Calculated properties

bare Ru(0001), S atom (bonded to 3 Ru of the surface) of reacted H2S (split into S (on Ru) and 2 × H (on Ru)), coverage 0.99 per nm²
functional: PBEsol ΔSCF on r2SCAN+rVV10 geometries
remark: not checked against measurements; other products may be lower
core-level S 2p3/2 binding-energy shift (relative to S bonded to 2 H in gaseous H2S, after adding the adsorbate-free surface's work function): -3.39 eV

(2×2) phase of fcc-site O on Ir(111) at 1/4 ML coverage, S atom (bonded to 3 Ir of the surface) of reacted COS (split into CO (on Ir) and S (on Ir)), coverage 0.98 per nm²
functional: PBEsol ΔSCF on r2SCAN+rVV10 geometries
remark: not checked against measurements; other products may be lower
core-level S 2p3/2 binding-energy shift (relative to S bonded to C in gaseous COS, after adding the adsorbate-free surface's work function): -2.74 eV

pristine NiSi(010) in the Pnma setting with b as the smallest lattice parameter, S atom (in F3S; bonded to 3 F, and to Ni of the surface) of reacted SF6 (split into F3S (on Ni) and 3 × F (on Si)), coverage 0.89 per nm²
functional: RPBE ΔSCF on r2SCAN+rVV10 geometries
remark: not checked against measurements; the thin slab distorts; the surface is metastable, as it has a lower form; other products may be lower
core-level S 2p3/2 binding-energy shift (relative to S bonded to 6 F in gaseous SF6, after adding the adsorbate-free surface's work function): -7.69 eV

uncovered (111) face of rhodium, S atom (bonded to 3 Rh of the surface) of reacted H2S (split into S (on Rh) and 2 × H (on Rh)), coverage 1.01 per nm²
functional: RPBE ΔSCF on r2SCAN+rVV10 geometries
remark: not checked against measurements; other products may be lower
core-level S 2p3/2 binding-energy shift (relative to S bonded to 2 H in gaseous H2S, after adding the adsorbate-free surface's work function): -3.49 eV

uncovered (110) face of molybdenum, S atom (bonded to 2 C, and to Mo of the surface) of intact adsorbed thiophene, coverage 0.89 per nm²
functional: r2SCAN ΔSCF on r2SCAN+rVV10 geometries
remark: not checked against measurements; at best metastable, as a reacted form is lower
core-level S 2p3/2 binding-energy shift (relative to S bonded to 2 C in gaseous thiophene, after adding the adsorbate-free surface's work function): -2.03 eV
initial-state part of the S 2p3/2 shift (relative to S bonded to 2 C in gaseous thiophene, after adding the adsorbate-free surface's work function): 1.17 eV
final-state (screening) part of the S 2p3/2 shift (relative to S bonded to 2 C in gaseous thiophene, after adding the adsorbate-free surface's work function): -3.20 eV

a-Al2O3 with OH coverage of 7.2 nm⁻², S atom (in a molecule with no bond to the surface; bonded to 2 C) of intact adsorbed thiophene, coverage 0.90 per nm²
functional: PBEsol ΔSCF on r2SCAN+rVV10 geometries
remark: not checked against measurements; one small patch, and a learned potential made the glass; the surface is metastable, as it has a lower form; a bond of the surface opens
core-level S 2p3/2 binding-energy shift (relative to S bonded to 2 C in gaseous thiophene): -0.77 eV

adsorbate-free (111) surface of CoSi2 with Si/Co/Si as its top three atomic layers, S atom (bonded to 3 Si of the surface) of adsorbed atomic S, coverage 0.91 per nm²
functional: r2SCAN ΔSCF on r2SCAN+rVV10 geometries
remark: not checked against measurements; a bond of the surface opens
core-level S 2p3/2 binding-energy shift (relative to S bonded to 2 H in gaseous H2S, after adding the adsorbate-free surface's work function): -3.27 eV
initial-state part of the S 2p3/2 shift (relative to S bonded to 2 H in gaseous H2S, after adding the adsorbate-free surface's work function): 1.22 eV
final-state (screening) part of the S 2p3/2 shift (relative to S bonded to 2 H in gaseous H2S, after adding the adsorbate-free surface's work function): -4.49 eV

clean Si(100)-p(2×2) with buckled dimers, S atom (bonded to C, and to Si of the surface) of intact adsorbed COS, coverage 0.85 per nm²
functional: PBEsol ΔSCF on r2SCAN+rVV10 geometries
remark: not checked against measurements; partly dissociated, with a bond stretched by over 18%
core-level S 2p3/2 binding-energy shift (relative to S bonded to C in gaseous COS): -3.89 eV